1. FeZrTe (F-43m, No. 216): r2SCAN+rVV10 formation energy -0.47 eV per atom